Calculated properties

Calculations on Zn$_3$Cd$_3$Se$_5$Te in C2/m with r²SCAN yield an average distance from the Cd site to its 6 nearest neighbors of 2.840 Å. With GGA-PBEsol, we obtain for Cd$_3$Sn$_2$Se$_2$Te$_3$ in C2/m an average distance from the Cd site to its 6 nearest neighbors of 2.943 Å. With r²SCAN, we obtain for Cd3Hg3Se5Te in C2/m an average distance from the Cd site to its 6 nearest neighbors of 2.900 Å. Calculations on CaCd$_2$S$_3$ in C2/m with GGA-PBEsol yield an average distance from the Cd site to its 6 nearest neighbors of 2.713 Å. With r²SCAN, we obtain for Cd$_3$SnTe$_3$S in Cm an average distance from the Cd site to its 6 nearest neighbors of 3.174 Å. With r²SCAN, we obtain for BaCdTiSe4 in P21/m an average distance from the Cd site to its 6 nearest neighbors of 2.899 Å. Calculations on Cd8S5SeTe2 in P2/m with r²SCAN yield an average distance from the Cd site to its 6 nearest neighbors of 2.832 Å. Calculations on Cd2Zr3O8 in C2/m with r²SCAN yield an average distance from the Cd site to its 6 nearest neighbors of 2.448 Å. Calculations on Sn$_5$CdSe$_6$ in C2/m with r²SCAN yield an average distance from the Cd site to its 6 nearest neighbors of 2.898 Å. Calculations on Cd$_4$SSe$_3$ in C2/m with r²SCAN yield an average distance from the Cd site to its 6 nearest neighbors of 2.818 Å. With r²SCAN, we obtain for Pb$_3$Sn$_2$CdTe$_6$ in C2/m an average distance from the Cd site to its 6 nearest neighbors of 3.101 Å. With r²SCAN, we obtain for CdSr$_4$O$_5$ in C2/m an average distance from the Cd site to its 6 nearest neighbors of 2.487 Å.